Formula	Case	Theory	Remark	¹¹⁵In quadrupole coupling C_Q (eQV_zz/h) [MHz]	Quadrupole asymmetry parameter η
low-density amorphous InGaZnO4 (5.53 g/cm³)	In atom (bonded to 4 O; to 5 O without the defect; 3.31 Å from the defect) at an O vacancy with one H 2.7 Å away (charge -1; as H on metal; the missing O was bonded to 2 In and 1 Zn; the metals nearest to the vacant site are Zn at 1.7 Å, In at 1.7 Å, In at 2.3 Å, Zn at 3.2 Å and In at 3.3 Å)	r2SCAN	such values missed their lab check, which had only other elements; a learned potential made the glass; metals trap two of the electrons, and in HSE06 such forms are almost never as stable as charge +1; the sign means little, as η is near 1	-236	0.90